When Au_Zn in ZnO is calculated with DD-RSH-CAM (remark: a further charge may be stable; this method missed its lab check), the q_max (stable charge states) is 3 e and the lowest charge state that is stable is -1 e.
When the reaction Sc(CH3CH(CH2)CH3)I2* → Sc(CH3C(CH2)CH3)I2* + H* on Al3Sc(111) is calculated with non-spin-polarized r²SCAN+rVV10//rev-vdW-DF2 in VASP (remark: the same calculation in rev-vdW-DF2 missed its lab check; these minima needn't be the lowest), the forward activation energy from the local minimum immediately preceding the transition state is 0.414 eV and the transition-state energy relative to the local minimum just after it on the reaction path is 0.404 eV.
When a suspended (001)-oriented film, 1.83 nm in thickness, of TiAl (P4/mmm) (indices of the four-atom cell, 9 atomic layers, both faces Al-terminated, 300 K, current along [1-10]) is calculated with r2SCAN (remark: not checked against measurements), the Sharvin conductance per unit width is 15.6 G₀/nm, the ballistic conductance per unit cross-sectional area is 0.661 ×10¹⁵ S/m², the area-normalized ballistic conductance relative to bulk is 0.786 and the conductivity relative to bulk at the same constant relaxation time is 0.731.
When [Ga(HS)(H2O)5]²⁺(aq) (octahedral, singlet; ligand, in any protonation state: sulfide) is calculated with ωB97M-V/SMD//B3LYP-D4 with no outer waters, the Ga partial atomic charge (IAO) is 1.17 e, the q_IAO(HS ligand) is -0.33 e, the mean IAO partial charge on the H₂O ligands is 0.23 e and the net atomic charge of the most positive H from IAO population analysis is 0.450 e.
We ran r2SCAN on Mg-doped wurtzite ZnO with Mg on 50% of cation sites (film orientation (0001), +1% biaxial strain, Zn24Mg24O48 simulation cell, one quasi-random structure) (remark: not checked against measurements) and found that its cell parameter a is 3.287 Å and its lattice constant c is 5.089 Å.
When Ag in place of one Ir atom 3.5 Å below the Si-terminated IrSi(011) surface (axes b < a < c) is calculated with r²SCAN+rVV10 on rescaled rev-vdW-DF2 geometries (remark: the same calculation in rev-vdW-DF2 missed its lab check on pure metals), the substitution energy of Ag for Ir relative to bulk Ag and bulk Ir is 1.50 eV.
We ran harmonic transition-state theory on RPBE//rev-vdW-DF2 on *HCOOH → *COOH + *H on CH2CHCH2*-precovered Rh(111), 3.0 CH2CHCH2* nm⁻² (cell cross-section 1.01 nm^2) and found that its log10 of the reverse rate constant in s⁻¹ at 300 °C, per site at unit coverages is 3.6.
We ran r2SCAN on an extra Ir atom in amorphous Ta50Si20N30 (relaxed from the largest voids, mean over sites) (remark: a learned potential made the glass) and found that its QTAIM charge of Ir at the saddle point of the hop with the smallest migration barrier is -1.43 e, its volume of the Bader basin of Ir at the easiest hop's saddle is 21.4 Å3, its magnetic moment of Ir at the easiest hop's saddle is 0.0 Bohr magnetons and its nearest-neighbour distance of Ir at the saddle point of the lowest-barrier hop is 2.19 Å.
When MoO2Cl2 adsorbed on a full inhibitor layer of phenol (bound by phenol + OH* → C6H5O* + H2O; 3.6 per nm²), less one molecule per cell, on a-Al2O3 with a surface OH coverage of 7.2 per nm² (1.11 nm² surface unit cell, gas-phase pressure of 10 Pa) is calculated with transition-state theory on rev-vdW-DF2//r²SCAN+rVV10 (remark: not checked against measurements; one patch of a glass that a learned potential made; the slab has a lower form; with estimated vibrations), the common logarithm of the fraction of sites occupied by the intact molecule at equilibrium at 400 °C, disregarding reactions is -6.2.
When the ligand transfer F* + HBr → Br* + HF, which hands Br to a top Ga atom (originally bonded to 3 F and 2 O) on fluorinated β-Ga2O3(010) with 11.6 F/nm² (1.37 nm^2 surface supercell) is calculated with r²SCAN+rVV10 (remark: not checked against measurements; the surface is metastable, as it has a lower form), the pre-reaction adsorption energy, negative for a bound state is -0.74 eV, the energy of reaction between the separated reactants and the separated products is -0.59 eV, the reaction energy from the separated reactants to the adsorbed products, before desorption is -1.66 eV and the product desorption energy is 1.07 eV.
We ran optB88-vdW//r²SCAN+rVV10 on MoCl5 adsorbed on a full inhibitor layer of CF3COOH (bound by CF3COOH → C2O2F3* + ½ H2; 5.6 per nm²), less one molecule per cell, on clean (100) surface of TiN (simulation cell cross-section 1.78 nm²) (remark: not checked against measurements) and found that its molecular adsorption energy (negative if bound) is -0.62 eV.
When Mo(CO)6 adsorbed on a full inhibitor layer of CF3COOH (bound by CF3COOH → C2OF3* + O* + ½ H2; 3.9 per nm²) on bare (110) face of molybdenum (1.54 nm² surface unit cell, gas-phase pressure of 10 Pa) is calculated with transition-state theory on r²SCAN+rVV10 (remark: not checked against measurements; with estimated vibrations), the common logarithm of the fraction of sites occupied by the intact molecule at equilibrium at 250 °C, disregarding reactions is -7.1.
When a substrate-free Hf0.5Zr0.5O2 film 5 cation layers thick, cut parallel to the (-111) plane of the monoclinic P21/c crystal (alternate-plane Hf/Zr ordering, ε_biaxial = +1.5%, bare surfaces) is calculated with r²SCAN+rVV10 (remark: not checked against measurements), the d_1,2 (cation layers numbered from the surface, mean of both surfaces) is 3.131 Å and the d_2,3 (cation layers numbered from the surface, mean of both surfaces) is 3.119 Å.
When a freestanding (011)-oriented ZrO2 thin film 6 cation layers thick, cut from the ferroelectric orthorhombic Pca2_1 phase (polar axis along c, 1×2 supercell, 1 O²⁻ transferred from the negative to the positive surface per 76 Å²) is calculated with r²SCAN+rVV10 (remark: not checked against measurements), the average bond length of 2-fold coordinated O at the negative polar surface is 2.07 Å, the mean QTAIM charge of O coordinated by 2 cations at the negative-polarization surface is -1.34 e, the average bond length of 3-fold coordinated O at the negative polar surface is 2.16 Å and the mean QTAIM charge of O coordinated by 3 cations at the negative-polarization surface is -1.32 e.
We ran HSE06 on r²SCAN+rVV10 geometries on polar orthorhombic (Pca21) Hf0.5Zr0.5O2 with Gd on 12.5% of the cation sites and Ta on 12.5% of the cation sites (stress-free, one quasi-random Hf12Zr12Gd4Ta4O64 cell, uniform polarization reversal through the tetragonal structure) (remark: not checked against measurements) and found that its energy barrier for polarization reversal is 31.4 meV per formula unit.
We ran r²SCAN+rVV10 on the reaction Mg* + 2 HCl(g) + PMe3(g) → Mg vacancy holding 2 H + MgCl2(PMe3)(g) at a top Mg atom (originally bonded to 5 O) on bare MgO(100) (1.41 nm² cell) (remark: not checked against measurements) and found that its overall reaction energy, normalised to the number of atoms removed is -0.13 eV.